Calculated properties

tetragonal PuRh2Si2 (I4/mmm), substitutional Al impurity at the Si site, sublattice concentration 1/10
functional: PBEsol
remark: not the ground state
N(E) within ~0.4 eV of EF: 1.573 states/eV per atom
spin polarization ratio near the Fermi energy: 71.76 %
total spin magnetic moment of the cell: 26.79 μB
largest on-site spin moment: 4.866 μB

orthorhombic MgPtPdAg (Pmmm)
functional: rev-vdW-DF2
N(E) within ~0.4 eV of EF: 0.420 states/eV per atom

monoclinic La2Cu2Al3Ga3 (C2)
functional: r2SCAN
ΔEf: -0.60 eV/atom

Sc5Ge2Te2 (Cmce), As substituting for Ge, 1 in 8
functional: PBEsol
N(E) within ~0.4 eV of EF: 0.801 states/eV per atom

hexagonal Ag2In (P-62m), substitutional Cd impurity at the In site (site 1 of 2), sublattice concentration 1/9
functional: HSE06
remark: doubtful: the k-mesh, or the interpolation on it, may be too coarse
substitution energy E_sub: -0.25 eV

orthorhombic Hf2ZrN(100) surface (Pnna), 11.1 Å thin film
functional: r2SCAN
electron work function: 3.24 eV

V4Rh5, thin (100)-oriented layer, t_film ≈ 8 Å, surface ∥ parent {110}_cubic, outermost Rh → Ir
functional: PBEsol
electron work function: 4.67 eV

tetragonal Sc3Pt2Au (P4/mmm), substitutional Pd impurity at the Pt site, sublattice concentration 1/8
functional: PBEsol
N(E) within ~0.4 eV of EF: 0.677 states/eV per atom

IrAg2Zn6 (C2/m)
functional: r2SCAN
ΔEf: -0.14 eV/atom

Nb2Mn3Si (P63/mmc)
functional: PBEsol
c13: 149.4 GPa
c33: 424.0 GPa
c44: 103.6 GPa
frequency of the highest optical mode at Γ in the computed cell: 445.1 cm^-1
largest on-site spin moment: 0.987 μB
Poisson's ratio (Voigt–Reuss–Hill average): 0.308

WSSe (Pnma), sheet, 2 layers
functional: rVV10
remark: doubtful
electron effective mass m*: 0.63 m0

monoclinic RhPt2Pd8 (C2/m)
functional: PBEsol
remark: without LO-TO splitting
maximum zone-center phonon frequency (no LO-TO splitting): 217 cm^-1